Computed values

At the collision-limit rate theory on ωB97M-V//ωB97X-D3(BJ) level, the gas-phase reaction Mo(NH2)Cl3 + NH3 → Mo(NH2)2Cl2 + HCl (remark: this method missed its lab check on rates; no saddle was found, and the real rate may be far lower; the pair may be trapped as a complex) shows a log₁₀ of an upper limit to the reaction efficiency per collision at 100 °C in the high-pressure limit of -7.9, a log₁₀ of an upper limit to the reaction efficiency per collision at 200 °C in the high-pressure limit of -6.2, a log₁₀ of an upper limit to the reaction efficiency per collision at 300 °C in the high-pressure limit of -5.2 and a log₁₀ of an upper limit to the reaction efficiency per collision at 400 °C in the high-pressure limit of -4.4.
At the rev-vdW-DF2 on r²SCAN+rVV10 geometries level, the reaction Ta-O + CH3OH → Ta-OCH3 + H-O of one molecule with one Ta-O bond in amorphous-phase Ta2O5 (attack at the Ta of one TaO6 unit, 2.11 Å bond taken as typical, leaving O shared by 3 Ta at 104° and 127° to this bond) (remark: the same calculation in r2SCAN+rVV10 missed its lab check on reaction energies; a learned potential made the glass; other bonds change too; the search is unsure in glasses with a metal; the attacked bond doesn't fully break; includes a lasting rearrangement of the glass) shows an overall reaction energy from the free gas molecule and guest-free glass to the product (negative if downhill) of 1.70 eV.